Ac2FeInO6 in C2/m / r²SCAN+U / Fe 3d PDOS per atom integrated over occupied states: 5.6 / normalized first moment of the occupied Fe 3d projected density of states about the VBM: -5.91 eV / In 5s PDOS per atom integrated over occupied states: 0.4 / normalized first moment of the occupied In 5s projected density of states about the VBM: -5.66 eV / In 5p PDOS per atom integrated over occupied states: 0.6 / normalized first moment of the occupied In 5p projected density of states about the VBM: -3.74 eV
orthorhombic CaLa3Al2 in Pmc2_1 / r²SCAN / La 5d PDOS per atom integrated over occupied states: 2.3 / occupied La 5d band centre relative to E_F: -1.39 eV / La 4f PDOS per atom integrated over occupied states: 0.1 / occupied La 4f band centre relative to E_F: -0.87 eV / Al 3p PDOS per atom integrated over occupied states: 2.3 / occupied Al 3p band centre relative to E_F: -1.25 eV
cubic MgHfRuPt in F-43m / r²SCAN / Hf 5d PDOS per atom integrated over occupied states: 3.0 / occupied Hf 5d band centre relative to E_F: -3.21 eV / Ru 4d PDOS per atom integrated over occupied states: 7.7 / occupied Ru 4d band centre relative to E_F: -2.22 eV / Pt 5d PDOS per atom integrated over occupied states: 9.0 / occupied Pt 5d band centre relative to E_F: -4.37 eV
monoclinic La6Mg3Zn in P2_1/m / r²SCAN / La 5d PDOS per atom integrated over occupied states: 2.6 / occupied La 5d band centre relative to E_F: -1.05 eV / La 4f PDOS per atom integrated over occupied states: 0.1 / occupied La 4f band centre relative to E_F: -0.64 eV / Zn 3d PDOS per atom integrated over occupied states: 9.9 / occupied Zn 3d band centre relative to E_F: -7.10 eV
monoclinic Nb4CoRu5 in C2/m / r²SCAN / Nb 4d PDOS per atom integrated over occupied states: 4.1 / occupied Nb 4d band centre relative to E_F: -3.22 eV / Co 3d PDOS per atom integrated over occupied states: 7.7 / occupied Co 3d band centre relative to E_F: -2.65 eV / Ru 4d PDOS per atom integrated over occupied states: 7.3 / occupied Ru 4d band centre relative to E_F: -3.02 eV
orthorhombic CrRuO4 in Cmmm / r²SCAN+U / Cr 3d PDOS per atom integrated over occupied states: 4.0 / occupied Cr 3d band centre relative to E_F: -2.93 eV / Ru 4d PDOS per atom integrated over occupied states: 5.7 / occupied Ru 4d band centre relative to E_F: -4.10 eV / O 2p PDOS per atom integrated over occupied states: 4.8 / occupied O 2p band centre relative to E_F: -4.15 eV
monoclinic Gd4TiO4Se4 in C2/m / r²SCAN / O 2p PDOS per atom integrated over occupied states: 4.8 / normalized first moment of the occupied O 2p projected density of states about the VBM: -3.72 eV / Se 4p PDOS per atom integrated over occupied states: 4.7 / normalized first moment of the occupied Se 4p projected density of states about the VBM: -1.71 eV
orthorhombic CuAu3Ga2 in Pmmn / r²SCAN / Ga 4p PDOS per atom integrated over occupied states: 2.3 / occupied Ga 4p band centre relative to E_F: -4.30 eV
tetragonal YCu4Al8Si in I4/mmm / r²SCAN / Si 3p PDOS per atom integrated over occupied states: 3.1 / occupied Si 3p band centre relative to E_F: -3.71 eV
orthorhombic Y3NbN4 in Cmmm / r²SCAN / Y 4d PDOS per atom integrated over occupied states: 1.6 / occupied Y 4d band centre relative to E_F: -3.86 eV / Nb 4d PDOS per atom integrated over occupied states: 3.2 / occupied Nb 4d band centre relative to E_F: -3.84 eV / N 2p PDOS per atom integrated over occupied states: 4.1 / occupied N 2p band centre relative to E_F: -4.10 eV
L10 MnGa / r²SCAN / Mn 3d PDOS per atom integrated over occupied states: 5.7 / occupied Mn 3d band centre relative to E_F: -2.56 eV / Ga 4s PDOS per atom integrated over occupied states: 1.1 / occupied Ga 4s band centre relative to E_F: -7.23 eV / Ga 4p PDOS per atom integrated over occupied states: 2.5 / occupied Ga 4p band centre relative to E_F: -3.85 eV
HfTiPd14 in P4/mmm / r²SCAN / Hf 5d PDOS per atom integrated over occupied states: 2.7 / occupied Hf 5d band centre relative to E_F: -3.32 eV / Ti 3d PDOS per atom integrated over occupied states: 2.6 / occupied Ti 3d band centre relative to E_F: -2.59 eV / Pd 4d PDOS per atom integrated over occupied states: 9.3 / occupied Pd 4d band centre relative to E_F: -2.72 eV
tetragonal SrGe2As2 in P4_2mc / r²SCAN+rVV10 / Ge 4s PDOS per atom integrated over occupied states: 1.3 / normalized first moment of the occupied Ge 4s projected density of states about the VBM: -9.64 eV / Ge 4p PDOS per atom integrated over occupied states: 2.6 / As 4s PDOS per atom integrated over occupied states: 1.7 / normalized first moment of the occupied As 4s projected density of states about the VBM: -10.90 eV / As 4p PDOS per atom integrated over occupied states: 4.0
La5Pd2Al in I4/mcm / r²SCAN / La 5d PDOS per atom integrated over occupied states: 2.2 / occupied La 5d band centre relative to E_F: -1.56 eV / La 4f PDOS per atom integrated over occupied states: 0.1 / occupied La 4f band centre relative to E_F: -1.44 eV / Pd 4d PDOS per atom integrated over occupied states: 9.2 / occupied Pd 4d band centre relative to E_F: -3.49 eV
tetragonal CoRu3Ir12 in P4/mmm / r²SCAN / Co 3d PDOS per atom integrated over occupied states: 7.6 / occupied Co 3d band centre relative to E_F: -2.76 eV / Ru 4d PDOS per atom integrated over occupied states: 7.2 / occupied Ru 4d band centre relative to E_F: -3.40 eV / Ir 5d PDOS per atom integrated over occupied states: 7.8 / occupied Ir 5d band centre relative to E_F: -3.91 eV
C7H10Cl3NO4 in P31 / r²SCAN+rVV10 / N 2p PDOS per atom integrated over occupied states: 3.6 / normalized first moment of the occupied N 2p projected density of states about the VBM: -6.35 eV / Cl 3p PDOS per atom integrated over occupied states: 5.0 / normalized first moment of the occupied Cl 3p projected density of states about the VBM: -2.57 eV
hexagonal V4ZnAsN2 in P-6m2 / r²SCAN / V 3d PDOS per atom integrated over occupied states: 3.8 / occupied V 3d band centre relative to E_F: -2.61 eV / Zn 3d PDOS per atom integrated over occupied states: 10 / occupied Zn 3d band centre relative to E_F: -7.15 eV / As 4s PDOS per atom integrated over occupied states: 1.6 / occupied As 4s band centre relative to E_F: -12.24 eV
cubic La2ZnAl in Fm-3m / r²SCAN / La 5d PDOS per atom integrated over occupied states: 2.4 / occupied La 5d band centre relative to E_F: -1.64 eV / La 4f PDOS per atom integrated over occupied states: 0.1 / occupied La 4f band centre relative to E_F: -0.88 eV / Zn 3d PDOS per atom integrated over occupied states: 10 / occupied Zn 3d band centre relative to E_F: -7.18 eV
Rb4K2BiSb in P-6m2 / r²SCAN+rVV10 / Rb 4p PDOS per atom integrated over occupied states: 6.0 / normalized first moment of the occupied Rb 4p projected density of states about the VBM: -12.28 eV / K 3p PDOS per atom integrated over occupied states: 6.0 / normalized first moment of the occupied K 3p projected density of states about the VBM: -14.78 eV / Bi 6s PDOS per atom integrated over occupied states: 1.8 / normalized first moment of the occupied Bi 6s projected density of states about the VBM: -8.95 eV
CaY2GaN in P4/mmm / r²SCAN / N 2p PDOS per atom integrated over occupied states: 4.4 / occupied N 2p band centre relative to E_F: -3.31 eV
α-ZrI2 in P2_1/m / r²SCAN+rVV10 / Zr 4d PDOS per atom integrated over occupied states: 3.2 / normalized first moment of the occupied Zr 4d projected density of states about the VBM: -2.24 eV / I 5p PDOS per atom integrated over occupied states: 5.2 / normalized first moment of the occupied I 5p projected density of states about the VBM: -4.18 eV
monoclinic PdAuTeO6 in C2/c / r²SCAN / Pd 4d PDOS per atom integrated over occupied states: 7.9 / normalized first moment of the occupied Pd 4d projected density of states about the VBM: -4.37 eV / Au 5d PDOS per atom integrated over occupied states: 9.1 / normalized first moment of the occupied Au 5d projected density of states about the VBM: -3.05 eV / Te 5s PDOS per atom integrated over occupied states: 0.8 / normalized first moment of the occupied Te 5s projected density of states about the VBM: -10.53 eV
triclinic C28H38Br2Cu2N2P2PtS2 in P-1 / r²SCAN+rVV10 / Cu 3d PDOS per atom integrated over occupied states: 9.7 / normalized first moment of the occupied Cu 3d projected density of states about the VBM: -1.37 eV / C 2p PDOS per atom integrated over occupied states: 3.0 / normalized first moment of the occupied C 2p projected density of states about the VBM: -5.46 eV / P 3p PDOS per atom integrated over occupied states: 2.4 / normalized first moment of the occupied P 3p projected density of states about the VBM: -4.48 eV
C17H13ClN4O in P-1 / r²SCAN+rVV10 / N 2p PDOS per atom integrated over occupied states: 3.4 / normalized first moment of the occupied N 2p projected density of states about the VBM: -4.67 eV / Cl 3p PDOS per atom integrated over occupied states: 5.1 / normalized first moment of the occupied Cl 3p projected density of states about the VBM: -3.81 eV